Simulation summary

At the ωB97X-V level, the product complex of the gas-phase ligand exchange MoCl5 + AlH3 → MoHCl4 + AlH2Cl (doublet) shows a length of the additional Mo-Al bond between the two reactants of 3.02 angstrom, a Mayer bond order of the extra molybdenum–aluminum bond connecting the two reactant fragments of 0.27, a length of the additional Mo-H bond between the two reactants of 1.72 angstrom, a Mayer bond order of the extra molybdenum–hydrogen bond connecting the two reactant fragments of 0.65, a length of the additional Cl-Al bond between the two reactants of 2.19 angstrom and a Mayer bond order of the extra chlorine–aluminum bond connecting the two reactant fragments of 0.82.